Computed values

Within r²SCAN, Fe5Pt3 (P4/mmm) is found to have a density of 13.27 g/cm³, an energy above competing phases of 42 meV/atom, a cohesive energy of 5.28 eV/atom and a states at Fermi level of 0.81 per eV per atom.

ordered CuGaSe$_{1.5}$S$_{0.5}$ (C2) was studied in strained cells' levels (r²SCAN, without spin-orbit coupling), where its electrons' deformation potential equals 6.8 eV.

Within r²SCAN+U, potassium tetrafluorocuprate(II) (K$_{2}$CuF$_{4}$) (Cmce) is found to have a bulk modulus of 44 GPa. Measurements on K2CuF4 (tetragonal) find a bulk modulus of 37.63 GPa (298 K, adiabatic, Hill average of measured single-crystal constants, Brillouin scattering).

Bi$_{2}$Ge$_{2}$S$_{5}$ (P-3m1) was studied in r²SCAN+rVV10, where its density-of-states mass of the electrons equals 0.43 mₑ, its density-of-states mass of the holes equals 1.55 mₑ, its electrons' least distance to the next band, among the states near their edge equals 0.58 eV, its electron mass in the lightest direction equals 0.18 mₑ, its electron mass in the heaviest direction equals 8.51 mₑ and its distance from the electrons' edge to the other spin's equals 0.00 eV.